Formula; System; Method; Remark; Nuclear quadrupole coupling constant C_Q of ¹⁷O [MHz]
low-density a-InGaZnO₄ (ρ = 5.53 g/cm³); "O atom (bonded to 3 In and 1 Zn; 3.84 Å from the defect) at an O vacancy (charge 0; the missing O was bonded to 2 In and 1 Ga; nearest metals Ga at 1.2 Å, In at 1.8 Å, In at 2.6 Å, Ga at 3.3 Å and Zn at 3.6 Å)"; LAK on r2SCAN geometries; "such values missed their lab check; a learned potential made the glass"; 2.24